Crystal & System & Method & Remark & ΔE_a,app (covered − clean), with gas-phase reference states [eV] \\
\hline
the reaction CH3CH2OH* → CH3CH2O* + H* on Mo(110) precovered with 1.7 C6H6 per nm² & 1.75 nm² cell & optB88-vdW//rev-vdW-DF2 & the same calculation in rev-vdW-DF2 missed its lab check on clean surfaces' barriers; the clean surface's cell may differ in width & 0.03 \\
H abstraction from (CH3)2NNH2* to give CH3N(CH2)NH2* and H* on Ru(0001) bearing 1.3 PhEt per nm² & 1.59 nm² cell, PhEt: ethylbenzene & rev-vdW-DF2 & this method missed its lab check on clean surfaces' barriers; the clean surface's cell may differ in width & 0.56 \\
bond cleavage in HCOOH* to yield CHOH* and O* on Ir(211) with an acetylacetonate adlayer of 1.6 ligands nm⁻² & 1.82 nm² cell, acac: acetylacetonate & rev-vdW-DF2 & this method missed its lab check on clean surfaces' barriers; the layer has a lower arrangement that the search missed; counts from the reactant's rearranged layer; the top may be too high, as its layer is in a higher form than the reactant's; the search may have missed a lower arrangement of the layer; the clean surface's cell may differ in width & 0.19 \\
the reaction SiH3CH3* → SiH2CH3* + H* on Si-terminated CoSi2(111) precovered with 3.4 acac per nm² & 1.49 nm² cell, acac: acetylacetonate & RPBE//rev-vdW-DF2 & the layer has a lower arrangement that the search missed; the clean surface's cell may differ in width & 1.76 \\
dissociation of adsorbed Rh(hfac)(CO)2 into adsorbed Rh(CF3C(O)CC(CF3)O)(CO)2 and adsorbed H on Rh(111) carrying 10.2 preadsorbed Si atoms per nm² & 1.57 nm² cell, hfac: hexafluoroacetylacetonate & RPBE//rev-vdW-DF2 & the barrier may be too high, as the path starts above the reactants' lowest state; the surface itself rearranges; it binds differently on the clean surface & -1.18 \\
SiH3Cl* → SiH2Cl* + H* on O-precovered, Si-terminated Mo3Si(110) (17.0 O/nm²) & 1.35 nm² cell & r²SCAN+rVV10//rev-vdW-DF2 & the same calculation in rev-vdW-DF2 missed its lab check on clean surfaces' barriers; the layer has a lower arrangement that the search missed; the surface itself rearranges; counts from the reactant's rearranged layer; the top may be too high, as its layer is in a higher form than the reactant's; the search may have missed a lower arrangement of the layer; may include a further rebuilding of the surface; only an estimate, as no saddle converged; it binds differently on the clean surface & 5.76 \\
C54-TiSi2(111) surface step TiI4(a) → TiI3(a) + I(a) (Si-terminated, 3.7 N(CH3)2/nm² preadsorbed) & 1.36 nm² cell & rev-vdW-DF2 & this method missed its lab check on clean surfaces' barriers; the surface itself rearranges; the layer rearranges into a higher form than its reference, and a lower one may exist; it binds differently on the clean surface; the clean surface's value is doubtful & 1.99 \\
transfer of one hydrogen atom from SiH2I2* to the surface, leaving SiHI2*, on CoSi(100) (Co/Si-terminated, 3.4 preadsorbed CO/nm²) & 1.17 nm² cell & r²SCAN+rVV10//rev-vdW-DF2 & the same calculation in rev-vdW-DF2 missed its lab check on clean surfaces' barriers; the slab's lower magnetic state isn't used; the clean surface's value is doubtful & -0.34 \\